In3Ga2Sn2 (space group C2/m), (100) surface, 10.2 Å film by PBEsol+D3(BJ) -> average DOS within approximately ±0.2 eV of the Fermi level 0.493 states/eV per atom